Computed values

Crystal  Symmetry  System  Theory  Result  experimental value
ZrSi2-type HfGe₂  -  Bi replacing Ge (BiGe) (6-fold site), 12.5% Bi-doped  DFT (PBEsol)  a-axis length 3.886 angstrom; unit-cell parameter b 14.96 angstrom; lattice parameter c 3.845 angstrom; average distance from the impurity site to the 6 nearest atoms 2.843 angstrom; relative variation of the volume per atom 6.577 %  -
cubic spinel CuRh₂O₄  -  -  DFT (PBEsol)  a-axis length 8.479 angstrom; D_calc 7.265 g/cm3; avg. NN distance rNN 2.006 angstrom; mean separation ⟨d⟩ between copper and its 4 closest neighbors 1.996 angstrom  -
V2ZnAl  P4/mmm  -  DFT (PBEsol)  a-axis length 2.591 angstrom; lattice parameter c 8.056 angstrom; D_calc 5.963 g/cm3; avg. NN distance rNN 2.591 angstrom; closest atom–atom distance 2.591 angstrom  -
PbF2  Fm-3m  -  DFT (PBEsol)  a-axis length 5.893 angstrom; D_calc 7.959 g/cm3; avg. NN distance rNN 2.552 angstrom; mean separation ⟨d⟩ between lead and its 8 closest neighbors 2.552 angstrom  a = 5.94 Å (β, fluorite), density = 7.77 g/cm³ (β, fluorite)
PdTa₂S₃Se₃  Cm  -  PBE+D3(BJ)  a-axis length 11.93 angstrom; unit-cell parameter b 3.290 angstrom; lattice parameter c 10.17 angstrom; D_calc 7.389 g/cm3; avg. NN distance rNN 2.455 angstrom; conventional unit cell angle β 115.5 deg  -
CsO₂  I4/mmm  N replacing O (NO), -2% (001) epitaxial strain, dopant fraction 1/16  DFT (PBEsol)  a-axis length 4.237 angstrom; lattice parameter c 7.227 angstrom; avg. dopant–NN distance 1.184 angstrom; relative variation of the volume per atom 0.935 %  -
Ta₃SiC₄  P4̄3m  Ga replacing Ta (GaTa), 8.33% Ga-doped  DFT (PBEsol)  a-axis length 4.697 angstrom; average distance from the impurity site to the 4 nearest atoms 2.073 angstrom; relative variation of the volume per atom -0.482 %  -
FeNiB₂  Pmn2₁  C replacing B (CB) (next to 2 B, 3 Fe and 4 Ni), substitution level 1/16  DFT (PBE)  a-axis length 2.960 angstrom; unit-cell parameter b 5.422 angstrom; lattice parameter c 3.953 angstrom; average distance from the impurity site to the 9 nearest atoms 2.060 angstrom; relative variation of the volume per atom 0.309 %  -